Simulation summary

r2SCAN on HSE06 geometries predicts that Al on Zr's site next to La on Zr's site in HfZrO4 (space group Pc) (polar orthorhombic phase, Hf and Zr in alternate (001) planes, charge -1, spin 1/2, about C1 symmetry, nucleus: La with 8 O at 2.31 to 2.90 Å, part of the defect, 4.48 Å from the atom with the most spin) (remark: this charge is never the stable one) has a N↑ − N↓ in the atom's Voronoi cell of 0.018 electrons.

DD-PBE0 on HSE06 geometries predicts that Mn on Si's site in Si2N2O (space group Cmc21) (charge -1, spin 2, about C1 symmetry, nucleus: Si with 1 O at 1.63 Å and 3 N at 1.68 to 1.73 Å, 2.96 Å from the atom with the most spin) has a N↑ − N↓ in the atom's Voronoi cell of 0.009 electrons.

r2SCAN on HSE06 geometries gives a Re-for-Sn substitution in tetragonal rutile stannic oxide (charge +2, spin 1/2, about D2h symmetry, nucleus: Sn with 6 O at 2.04 to 2.17 Å, 3.76 Å from the atom with the most spin, mean of 4 alike) a N↑ − N↓ in the atom's Voronoi cell of 0.004 electrons.

PBEsol on HSE06 geometries gives a Pt-for-Al substitution in α-aluminum oxide (space group R-3c, rhombohedral) (charge -2, spin 1/2, about C1 symmetry, nucleus: Pt with 3 O at 2.01 to 2.12 Å, part of the defect and with the most spin) (remark: this charge is never the stable one) a N↑ − N↓ in the atom's Voronoi cell of 0.654 electrons.

r2SCAN on HSE06 geometries gives an Ag-for-Si substitution in 4H-silicon carbide (space group P63mc, hexagonal) (4H polytype, charge 0, spin 3/2, on the hexagonal site of Si, about C3v symmetry, nucleus: C with 4 Si at 1.87 to 1.89 Å, 4.78 Å from the atom with the most spin, mean of 6 alike) a N↑ − N↓ in the atom's Voronoi cell of 0.045 electrons.

r2SCAN on HSE06 geometries gives a complex of a substitutional Se impurity and a substitutional Pt impurity in silicon-I (charge 0, spin 1, about C3v symmetry, nucleus: Si with 3 Si at 2.34 to 2.36 Å and 1 Se at 2.42 Å, 3.92 Å from the atom with the most spin, mean of 3 alike) (remark: the ground state is unsure; sensitive to the k-mesh) a N↑ − N↓ in the atom's Voronoi cell of 0.018 electrons.

r2SCAN on HSE06 geometries gives Sn on Ge's site next to a vacancy of Si in zinc-blende SiGe (space group F-43m) (an ordered alloy, charge -1, spin 1/2, about Cs symmetry, nucleus: Si with 3 Ge at 2.39 to 2.45 Å and 1 Sn at 2.73 Å, 4.29 Å from the atom with the most spin, mean of 2 alike) (remark: sensitive to the k-mesh) a N↑ − N↓ in the atom's Voronoi cell of 0.081 electrons.

PBEsol on HSE06 geometries predicts that Lu on Hf's site next to W on Hf's site in monoclinic HfO2 (space group P21/c) (charge -1, spin 1, about C1 symmetry, nucleus: W with 7 O at 1.99 to 2.19 Å, part of the defect and with the most spin) has a N↑ − N↓ in the atom's Voronoi cell of 1.365 electrons.

HSE06 gives a complex of a Si-for-Ga substitution and an O-for-P substitution in cubic gallium(III) phosphide (charge +1, spin 1/2, about Cs symmetry, nucleus: Ga with 3 P at 2.33 to 2.36 Å, with the most spin, mean of 2 alike) (remark: this charge is never the stable one) a N↑ − N↓ in the atom's Voronoi cell of 0.241 electrons, a s contribution to the site's PAW-sphere spin magnetisation of 0.038 electrons, a p-projected spin magnetization within the atom's PAW sphere of 0.130 electrons and a Nd↑ − Nd↓ in the atom's PAW sphere of 0.001 electrons.

r2SCAN on HSE06 geometries predicts that Ir on C's site in C (space group Fd-3m) (charge 0, spin 1/2, about C3v symmetry, nucleus: C with 4 C at 1.52 to 1.55 Å, 4.01 Å from the atom with the most spin, mean of 3 alike) has a N↑ − N↓ in the atom's Voronoi cell of 0.012 electrons.

DD-PBE0 on HSE06 geometries predicts that N on O's site next to Ti on Mg's site in MgO (space group Fm-3m) (charge +2, spin 1/2, about C2v symmetry, nucleus: Ti with 5 O at 1.98 to 2.01 Å and 1 N at 2.00 Å, part of the defect, 2.0 Å from the atom with the most spin) has a N↑ − N↓ in the atom's Voronoi cell of -0.020 electrons.

DD-PBE0 on HSE06 geometries predicts that a complex of an O monovacancy and a Ti-for-Zr substitution in baddeleyite (zirconium dioxide) (charge -1, spin 1/2, on the O site with 3 Zr at a mean 2.09 Å, about C1 symmetry, nucleus: Zr with 6 O at 2.04 to 2.29 Å, 3.85 Å from the atom with the most spin) has a N↑ − N↓ in the atom's Voronoi cell of -0.104 electrons.

PBEsol on HSE06 geometries predicts that an Y-for-La substitution in hexagonal lanthana (space group P-3m1, trigonal) (charge -1, spin 1/2, about Cs symmetry, nucleus: La with 7 O at 2.37 to 2.86 Å, with the most spin) (remark: the defect's images may have set the spin's place) has a N↑ − N↓ in the atom's Voronoi cell of 0.082 electrons.

PBEsol on HSE06 geometries gives a Mo-for-Ga substitution in wurtzite gallium(III) nitride (charge +1, spin 1, about C3v symmetry, nucleus: Mo with 4 N at 1.97 to 2.02 Å, part of the defect and with the most spin) a N↑ − N↓ in the atom's Voronoi cell of 1.446 electrons.

DD-PBE0 on HSE06 geometries gives Si on As's site next to a vacancy of As in zinc-blende GaAs (space group F-43m) (charge -1, spin 1/2, about C1 symmetry, nucleus: Ga with 4 As at 2.44 to 2.46 Å, 4.12 Å from the atom with the most spin) (remark: this charge is never the stable one) a N↑ − N↓ in the atom's Voronoi cell of 0.027 electrons.

r2SCAN on HSE06 geometries gives a complex of a Li interstitial defect and a Cu-for-Zn substitution in zincite (zinc(II) oxide) (charge +1, spin 1/2, about C1 symmetry, nucleus: Cu with 4 O at 1.87 to 2.29 Å and 1 Li at 2.41 Å, part of the defect and with the most spin) a N↑ − N↓ in the atom's Voronoi cell of 0.649 electrons.

DD-PBE0 on HSE06 geometries gives Co on Ti's site in tetragonal SrTiO3 (space group I4/mcm) (charge -1, spin 2, about C1 symmetry, nucleus: Ti with 6 O at 1.87 to 2.04 Å, 3.88 Å from the atom with the most spin) (remark: the ground state is unsure; some of the distortion may be the host's own) a N↑ − N↓ in the atom's Voronoi cell of 0.013 electrons.

PBEsol on HSE06 geometries predicts that a complex of antisite Si on the Hf sublattice and a P-for-Si substitution in zircon-type hafnium orthosilicate (charge 0, spin 1/2, about C1 symmetry, nucleus: P with 4 O at 1.50 to 1.57 Å, part of the defect, 3.39 Å from the atom with the most spin) has a N↑ − N↓ in the atom's Voronoi cell of 0.003 electrons.

PBEsol on HSE06 geometries gives a complex of an Y-for-Ge substitution and an Al-for-Ge substitution in quartz-type germania (charge -1, spin 1/2, about C1 symmetry, nucleus: Y with 4 O at 2.07 to 2.22 Å, part of the defect, 2.22 Å from the atom with the most spin) a N↑ − N↓ in the atom's Voronoi cell of -0.003 electrons.

HSE06 predicts that Ca on Y's site next to Si on Y's site in cubic Y2O3 (space group Ia-3) (charge -1, spin 1/2, on the Y site with 6 O at a mean 2.28 Å and the Y site with 6 O at a mean 2.28 Å, about C1 symmetry, nucleus: Y with 6 O at 2.22 to 2.68 Å, 3.89 Å from the atom with the most spin) (remark: this charge is never the stable one) has a N↑ − N↓ in the atom's Voronoi cell of 0.208 electrons, a s contribution to the site's PAW-sphere spin magnetisation of 0.014 electrons, a p-projected spin magnetization within the atom's PAW sphere of 0.039 electrons, a Nd↑ − Nd↓ in the atom's PAW sphere of 0.085 electrons and a f-projected spin magnetization within the atom's PAW sphere of 0.003 electrons.

DD-PBE0 on HSE06 geometries gives Ag on Si's site in alpha-quartz SiO2 (space group P3221) (charge +1, spin 1, about C1 symmetry, nucleus: Si with 4 O at 1.59 to 1.70 Å, 1.7 Å from the atom with the most spin, mean of 2 alike) (remark: a lower, rearranged state exists; may be spin-contaminated) a N↑ − N↓ in the atom's Voronoi cell of -0.007 electrons.

PBEsol on HSE06 geometries gives a Zr-for-Al substitution in wurtzite aluminum nitride (charge 0, spin 1/2, about Cs symmetry, nucleus: Zr with 5 N at 2.06 to 2.74 Å, part of the defect and with the most spin) a N↑ − N↓ in the atom's Voronoi cell of 0.528 electrons.

r2SCAN on HSE06 geometries gives a complex of a H interstitial defect and a Mg-for-B substitution in cubic boron nitride (space group F-43m, cubic) (charge +1, spin 1/2, about Cs symmetry, nucleus: N with 3 B at 1.52 Å and 1 Mg at 1.86 Å, with the most spin) (remark: probably depends on the cell's size) a N↑ − N↓ in the atom's Voronoi cell of 0.223 electrons.

DD-PBE0 on HSE06 geometries predicts that a substitutional Co impurity in diamond-cubic germanium (at the measured lattice, charge -1, spin 1, about C3v symmetry, nucleus: Ge with 4 Ge at 2.45 to 2.47 Å, 3.97 Å from the atom with the most spin, mean of 3 alike) (remark: a mean over unlike nuclei or directions; sensitive to the k-mesh) has a N↑ − N↓ in the atom's Voronoi cell of 0.003 electrons.